Simulation summary

formula & system & method & d(C_ads–Rh_surf), shortest [angstrom] & longest C-H bond length in the adsorbate [angstrom] & carbon–carbon bond length in the adsorbate [angstrom] \\
\hline
C2H5 adsorbed on Rh(111) precovered with 9.9 CO per nm² & 1.01 nm² cell & rev-vdW-DF2 & 2.16 & 1.13 & 1.51 \\